PBEsol gives Zr$_3$Pd$_2$In in P4/mmm (remark: without LO-TO splitting) an ω$_{max}$(Γ) of 197 cm-1.

LDA predicts that Pd incorporated on the Al sublattice (12-fold site) in Fe$_5$Al$_8$ in I-43m (substituted fraction x = 1/16) (remark: doubtful: it includes the strain energy of another functional's geometry) has a ΔE$_{sub}$ of -0.28 eV.

TM gives Mo incorporated on the Cu sublattice in stannite Cu$_2$HgSnSe$_4$ in I-42m (substituted fraction x = 1/8) (remark: doubtful: it includes the strain energy of another functional's geometry) a ΔE$_{sub}$ of 2.25 eV.

N12-SX predicts that a (11-20)-oriented surface of HgGaSbTe in R3m (6.6 Å thick layer) has a calculated bandgap of 0.86 eV.

LDA gives a neutral Ti vacancy (site 2 of 2) in Ti4C2AsSe in P-6m2 (32-atom cell, from the pure elements) (remark: doubtful: it includes the strain energy of another functional's geometry) a defect formation energy of 5.52 eV.

LDA predicts that SrCaB$_4$C$_4$ in I422 (remark: doubtful: it includes the strain energy of another functional's geometry) has a ΔH$_f$ of -0.33 eV atom⁻¹.

r2SCAN gives Ba$_3$MnN$_3$ in P6$_3$/m (remark: doubtful: the cells may be in different spin or electronic states, so their differences needn't come from the stated change) a DOS within ~0.4 eV of E$_F$ of 0.392 states/eV per atom, a spin polarization near the Fermi level of 54.20 % and a highest spin magnetic moment among all atomic sites of 1.204 μ_B.

rVV10 predicts that a nanosheet of ZrS$_2$I$_2$ in C2/m (1-layer slab) has a conduction band minimum below the vacuum level of 4.70 eV.